- interstitial V in amorphous Ta₄N₅, relaxed from the largest voids, mean over sites: r²SCAN (remark: not checked against measurements; a learned potential made the glass; the glass settled further at some sites) dissolution energy relative to bulk V -0.37 eV